crystal	space group	method	result
YScRuIn	P4mm	r2SCAN	per-atom electron population of the occupied Y(4d) states 2.1; centre of gravity of the occupied Y 4d states with respect to the Fermi energy -1.92 eV; per-atom electron population of the occupied Sc(3d) states 1.8; centre of gravity of the occupied Sc 3d states with respect to the Fermi energy -1.85 eV; per-atom electron population of the occupied Ru(4d) states 7.5; centre of gravity of the occupied Ru 4d states with respect to the Fermi energy -1.93 eV
Na2UTe3	C2/m	r2SCAN+rVV10	per-atom electron population of the occupied U(6d) states 2.4; per-atom electron population of the occupied U(5f) states 2.9; centre of gravity of the occupied U 5f states with respect to the Fermi energy -0.85 eV; per-atom electron population of the occupied Te(5s) states 1.7; centre of gravity of the occupied Te 5s states with respect to the Fermi energy -10.57 eV; per-atom electron population of the occupied Te(5p) states 4.6
Cs6Bi4O9 (cesium bismuth oxide)	P-1, #2	r2SCAN	per-atom electron population of the occupied O(2p) states 5.1; O 2p-band center vs. VBM (occupied states) -1.47 eV
Sr-Au-Zn-Sn compound Sr2Au6ZnSn	C2/m, #12	r2SCAN	per-atom electron population of the occupied Au(5d) states 9.8; centre of gravity of the occupied Au 5d states with respect to the Fermi energy -4.63 eV; per-atom electron population of the occupied Zn(3d) states 10; centre of gravity of the occupied Zn 3d states with respect to the Fermi energy -7.58 eV; per-atom electron population of the occupied Sn(5s) states 1.7; centre of gravity of the occupied Sn 5s states with respect to the Fermi energy -7.54 eV
Y-Mg-Ni compound YMg3Ni	P21/m, #11	r2SCAN	per-atom electron population of the occupied Y(4d) states 2.6; centre of gravity of the occupied Y 4d states with respect to the Fermi energy -1.82 eV; per-atom electron population of the occupied Ni(3d) states 9.0; centre of gravity of the occupied Ni 3d states with respect to the Fermi energy -1.78 eV
In2GaTe4 (indium gallium telluride)	I-42m, #121	r2SCAN+rVV10	per-atom electron population of the occupied Te(5s) states 1.7; centre of gravity of the occupied Te 5s states with respect to the Fermi energy -11.99 eV; per-atom electron population of the occupied Te(5p) states 4.2; centre of gravity of the occupied Te 5p states with respect to the Fermi energy -3.49 eV
Au-Sn compound Au8Sn3	C2/m, #12	r2SCAN	per-atom electron population of the occupied Au(5d) states 9.7; centre of gravity of the occupied Au 5d states with respect to the Fermi energy -4.55 eV; per-atom electron population of the occupied Sn(5s) states 1.7; centre of gravity of the occupied Sn 5s states with respect to the Fermi energy -7.24 eV; per-atom electron population of the occupied Sn(5p) states 2.7; centre of gravity of the occupied Sn 5p states with respect to the Fermi energy -3.95 eV
Sr-Pd-Ag compound Sr3Pd3Ag	Cmcm, #63	r2SCAN	per-atom electron population of the occupied Pd(4d) states 9.7; centre of gravity of the occupied Pd 4d states with respect to the Fermi energy -2.61 eV; per-atom electron population of the occupied Ag(4d) states 9.9; centre of gravity of the occupied Ag 4d states with respect to the Fermi energy -4.77 eV
FrAu3S2 (francium gold sulfide)	P-3m1, #164	r2SCAN+rVV10	per-atom electron population of the occupied Au(5d) states 9.6; Au 5d-band center vs. VBM (occupied states) -3.20 eV; per-atom electron population of the occupied S(3p) states 4.7; S 3p-band center vs. VBM (occupied states) -3.34 eV
GaSc4SiC2	P-6m2, #187	r2SCAN	per-atom electron population of the occupied Sc(3d) states 1.7; per-atom electron population of the occupied Ga(4s) states 1.4; centre of gravity of the occupied Ga 4s states with respect to the Fermi energy -5.34 eV; per-atom electron population of the occupied Ga(4p) states 2.3; centre of gravity of the occupied Ga 4p states with respect to the Fermi energy -1.49 eV; per-atom electron population of the occupied Si(3p) states 2.9
GdYF6 (gadolinium yttrium fluoride)	P-6, #174	r2SCAN	per-atom electron population of the occupied Gd(5d) states 0.9; Gd 5d-band center vs. VBM (occupied states) -2.39 eV; per-atom electron population of the occupied Gd(4f) states 7.0; Gd 4f-band center vs. VBM (occupied states) -0.59 eV; per-atom electron population of the occupied Y(4d) states 0.9; Y 4d-band center vs. VBM (occupied states) -2.37 eV
TcCs2ICl5	I4mm, #107	r2SCAN+rVV10	per-atom electron population of the occupied Cs(5p) states 6.0; Cs 5p-band center vs. VBM (occupied states) -6.72 eV; per-atom electron population of the occupied Tc(4d) states 5.2; Tc 4d-band center vs. VBM (occupied states) -2.92 eV; per-atom electron population of the occupied I(5p) states 5.3; I 5p-band center vs. VBM (occupied states) -1.00 eV
Tl2SiS3	C2/m, #12	r2SCAN+rVV10	per-atom electron population of the occupied Tl(6s) states 1.9; Tl 6s-band center vs. VBM (occupied states) -4.02 eV; per-atom electron population of the occupied Tl(6p) states 0.9; per-atom electron population of the occupied Si(3p) states 2.2; per-atom electron population of the occupied S(3p) states 4.6; S 3p-band center vs. VBM (occupied states) -2.48 eV
KCuHfF7 (potassium copper hafnium fluoride)	Cmcm, #63	r2SCAN+U	per-atom electron population of the occupied F(2p) states 5.6; F 2p-band center vs. VBM (occupied states) -2.67 eV
Ti-Rh-Ga compound TiRhGa	P63/mmc, #194	r2SCAN	per-atom electron population of the occupied Ti(3d) states 2.8; centre of gravity of the occupied Ti 3d states with respect to the Fermi energy -1.90 eV; per-atom electron population of the occupied Rh(4d) states 8.4; centre of gravity of the occupied Rh 4d states with respect to the Fermi energy -2.91 eV; per-atom electron population of the occupied Ga(4s) states 1.1; centre of gravity of the occupied Ga 4s states with respect to the Fermi energy -7.42 eV
Li5HgCd4	P4/mmm	r2SCAN	per-atom electron population of the occupied Hg(5d) states 10; centre of gravity of the occupied Hg 5d states with respect to the Fermi energy -7.65 eV; per-atom electron population of the occupied Cd(4d) states 10; centre of gravity of the occupied Cd 4d states with respect to the Fermi energy -9.11 eV